First-principles data

## CaHfP$_4$Pd$_4$ (C2/m)
DFT-PBE results
near-Fermi-level density of states (DOS, window half-width ≈ 0.2 eV): 0.312 states/eV per atom

## B1 NSc
PW91 results
near-Fermi-level density of states (DOS, window half-width ≈ 0.2 eV): 0.020 states/eV per atom

## AlGa (R-3m)
DFT-PBE results
near-Fermi-level density of states (DOS, window half-width ≈ 0.2 eV): 0.414 states/eV per atom
average Fermi velocity: 13.83 10⁵ m/s

## BaFe$_2$P$_2$ (I4/mmm), at p = 2.5 GPa
rSCAN results
near-Fermi-level density of states (DOS, window half-width ≈ 0.2 eV): 0.490 states/eV per atom

## Pt2GeSi (P21/m), +1% biaxial strain in the (001) plane
DFT (LDA) results
near-Fermi-level density of states (DOS, window half-width ≈ 0.2 eV): 0.252 states/eV per atom

## Al$_2$CoRh (Fm-3m)
DFT-PBEsol results
near-Fermi-level density of states (DOS, window half-width ≈ 0.2 eV): 0.401 states/eV per atom
average Fermi velocity: 3.749 10⁵ m/s

## NbNiSi (F-43m)
revPBE results
near-Fermi-level density of states (DOS, window half-width ≈ 0.2 eV): 0.971 states/eV per atom
average Fermi velocity: 3.013 10⁵ m/s

## GeN$_2$Sn (R-3m)
revPBE+D3(BJ) results
near-Fermi-level density of states (DOS, window half-width ≈ 0.2 eV): 0.281 states/eV per atom
average Fermi velocity: 5.053 10⁵ m/s